Calculated properties

tetragonal PtPd₃La₂Sb₄ (P4̄m2, no. 115)
functional: r2SCAN
interband ε2 at 3 eV: 10
interband ε2 at 5 eV: 7.9

cubic MgBiBa₂O₆ (Fm3̄m, no. 225)
functional: r2SCAN
interband ε2 at 0.5 eV: 9.2
interband ε2 at 0.75 eV: 2.6
interband ε2 at 1 eV: 2.0
interband ε2 at 1.25 eV: 0.85
interband ε2 at 1.5 eV: 0.78
interband ε2 at 2 eV: 0.10

tetragonal PdRu₄Y₅ (P4/mmm, no. 123)
functional: r2SCAN
interband ε2 at 0.5 eV: 46
interband ε2 at 0.75 eV: 24
interband ε2 at 1 eV: 21
interband ε2 at 1.25 eV: 18
interband ε2 at 1.5 eV: 15
interband ε2 at 2 eV: 11

tetragonal WV (P4/nmm, no. 129)
functional: r2SCAN
interband ε2 at 3 eV: 21
interband ε2 at 5 eV: 17

trigonal In₂Ag₂MgLa (P3̄m1, no. 164)
functional: r2SCAN
interband ε2 at 3 eV: 11
interband ε2 at 5 eV: 4.9

tetragonal NiSmSb₂ (P4/nmm, no. 129)
functional: r2SCAN
interband ε2 at 0.5 eV: 98
interband ε2 at 0.75 eV: 51
interband ε2 at 1 eV: 31
interband ε2 at 1.25 eV: 24
interband ε2 at 1.5 eV: 14
interband ε2 at 2 eV: 9.8

cubic PdRuCr₄ (F4̄3m, no. 216)
functional: r2SCAN
interband ε2 at 3 eV: 26
interband ε2 at 5 eV: 9.0

tetragonal BiPt₂Ca₅ (I4/mcm, no. 140)
functional: r2SCAN
interband ε2 at 0.5 eV: 44
interband ε2 at 0.75 eV: 36
interband ε2 at 1 eV: 17
interband ε2 at 1.25 eV: 11
interband ε2 at 1.5 eV: 8.4
interband ε2 at 2 eV: 10

orthorhombic Au₅Ag₂Pt (Pbam, no. 55)
functional: r2SCAN
interband ε2 at 3 eV: 8.5
interband ε2 at 5 eV: 4.7

tetragonal Al₄PtPd₃Y₂ (P4̄m2, no. 115)
functional: r2SCAN
interband ε2 at 3 eV: 4.7
interband ε2 at 5 eV: 7.0

tetragonal AlGa₃Pd₄Ca₂ (P4̄m2, no. 115)
functional: r2SCAN
interband ε2 at 0.5 eV: 109
interband ε2 at 0.75 eV: 57
interband ε2 at 1 eV: 39
interband ε2 at 1.25 eV: 27
interband ε2 at 1.5 eV: 23
interband ε2 at 2 eV: 10

La2Zn3Sn3 (Pmmm)
functional: r2SCAN
interband ε2 at 3 eV: 8.0
interband ε2 at 5 eV: 8.0